At the HSE06 level, CuAlTe₂ (110) grown on CuInSe₂ (110), lattice match 3 (remark: this method missed its lab check) shows a valence-band edge of CuAlTe₂ above that of CuInSe₂ of 0.21 eV and a conduction-band edge of CuAlTe₂ above that of CuInSe₂ of 1.58 eV.